DFT results

| compound | space group | case | theory | remark | result |
|---|---|---|---|---|---|
| CoSi$_2$ (cobalt disilicide) | Fm$\bar{3}$m, #225 | added S atom, kick-out configuration on an Co site | PBEsol + defect scattering theory | not checked against measurements; less reliable, as a host atom has left its site; probably only metastable against splitting into two defects | specific residual resistivity (dilute limit) 21.1 μΩ cm per at.% |
| Ti5Si3 | P63/mcm | interstitial O next to a vacancy of Ti, vacancy on the 6g Ti site | r2SCAN + defect scattering theory | not checked against measurements; only the initial slope, as a whole at.% may add far less | orientationally averaged specific residual resistivity (dilute limit) 77.0 μΩ cm per at.%; dilute-limit defect resistivity per at.% for current along a 96.3 μΩ cm per at.%; residual resistivity increase per at.% of defects along [001], dilute limit 38.6 μΩ cm per at.% |
| Al$_3$Ti (titanium trialuminide) | I4/mmm, #139 | pair made of a N interstitial defect and an Al vacancy defect, Al vacancy on the 4d site, D0_22 structure | LAK + defect scattering theory | not checked against measurements | orientationally averaged specific residual resistivity (dilute limit) 25.0 μΩ cm per at.% |
| AlPt | P2$_1$3, #198 | rearranged defect that replaces one Al with N | PBEsol + defect scattering theory | not checked against measurements; only the initial slope, as a whole at.% may add far less; may not be converged with the cell's size; less reliable, as a host atom has left its site; spin-orbit coupling would change it | specific residual resistivity (dilute limit) 192 μΩ cm per at.% |
| LiAl (lithium aluminide) | Fd$\bar{3}$m, #227 | rearranged defect that replaces one Al with C | RPBE + defect scattering theory | not checked against measurements; may depend on the cell's size | specific residual resistivity (dilute limit) 176 μΩ cm per at.% |
| CaSi (calcium monosilicide) | Cmcm, #63 | pair made of an O interstitial defect and a Ca vacancy defect, in a hole beside the vacant site | PBEsol + defect scattering theory | not checked against measurements | orientationally averaged specific residual resistivity (dilute limit) 52.6 μΩ cm per at.% |
| Al6Re | Cmcm | interstitial C next to a vacancy of Al, vacancy on the 8f Al site | RPBE + defect scattering theory | not checked against measurements; only the initial slope, as a whole at.% may add far less | orientationally averaged specific residual resistivity (dilute limit) 122 μΩ cm per at.% |
| Al$_3$Nb (niobium trialuminide) | I4/mmm, #139 | pair made of an O interstitial defect and a Nb vacancy defect, TiAl3 prototype, Pearson symbol tI8 | r2SCAN + defect scattering theory | not checked against measurements; only the initial slope, as a whole at.% may add far less | orientationally averaged specific residual resistivity (dilute limit) 98.8 μΩ cm per at.%; dilute-limit defect resistivity per at.% for current along a 114 μΩ cm per at.%; residual resistivity increase per at.% of defects along [001], dilute limit 68.6 μΩ cm per at.% |
| Ta (tantalum metal) | Im$\bar{3}$m, #229 | pair made of an O interstitial defect and the vacancy | r2SCAN + defect scattering theory | - | specific residual resistivity (dilute limit) 8.11 μΩ cm per at.% |
| OsSi | Pm-3m | interstitial C next to a vacancy of Os | r2SCAN + defect scattering theory | not checked against measurements; spin-orbit coupling would change it | specific residual resistivity (dilute limit) 19.4 μΩ cm per at.% |
| Al3Li | Pm-3m | interstitial C next to a vacancy of Li | RPBE + defect scattering theory | not checked against measurements; probably only metastable against splitting into two defects | specific residual resistivity (dilute limit) 10.3 μΩ cm per at.% |
| ZrSi$_2$ (zirconium disilicide) | Cmcm, #63 | pair made of a N interstitial defect and a Si vacancy defect, vacancy on the 4c Si site whose nearest neighbor is Si at 2.39 Å, in a hole beside the vacant site | RPBE + defect scattering theory | not checked against measurements | orientationally averaged specific residual resistivity (dilute limit) 58.3 μΩ cm per at.% |
| AuAl2 | Fm-3m | O at a vacancy of Au near Au on Al's site | LAK + defect scattering theory | not checked against measurements; spin-orbit coupling would change it | specific residual resistivity (dilute limit) 19.3 μΩ cm per at.% |
| NiSi (nickel monosilicide) | Pnma, #62 | added Si atom, kick-out configuration on an Ni site | RPBE + defect scattering theory | not checked against measurements; less reliable, as a host atom has left its site | orientationally averaged specific residual resistivity (dilute limit) 28.7 μΩ cm per at.% |
| WAl$_5$ | P6$_3$22, #182 | pair made of a C interstitial defect and an Al vacancy defect, Al vacancy at the 6g site | LAK + defect scattering theory | not checked against measurements; only the initial slope, as a whole at.% may add far less | orientationally averaged specific residual resistivity (dilute limit) 50.6 μΩ cm per at.% |
| AlAu | P2$_1$/m, #11 | pair made of a N interstitial defect and an Al vacancy defect, vacant Al 2e position, closest neighbor Au 2.61 Å away, monoclinic angle β = 92° | RPBE + defect scattering theory | not checked against measurements; a host atom left its site as it relaxed; may depend on the cell's size; only metastable, as the same atoms are lower as a pair | orientationally averaged specific residual resistivity (dilute limit) 32.1 μΩ cm per at.% |
| Nb (niobium metal) | Im$\bar{3}$m, #229 | pair made of a N interstitial defect and the vacancy | RPBE + defect scattering theory | - | specific residual resistivity (dilute limit) 8.38 μΩ cm per at.% |